tetragonal Al₄Sr (space group I4/mmm) by r2SCAN => states at the Fermi level 0.25 per eV per atom
hexagonal AgGa₂Mg₃Y₃ (space group P6̄2m) by r2SCAN => resistivity times mean free path along worst axis 70.0 ×10⁻¹⁶ Ω m²
monoclinic BiMgPd₄ (space group C2/m) by r2SCAN => states at Fermi level with spin-orbit coupling 0.44 per eV per atom
monoclinic MoS₄Ti₂ (space group C2/m) by r2SCAN => resistivity times mean free path along worst axis 195 ×10⁻¹⁶ Ω m²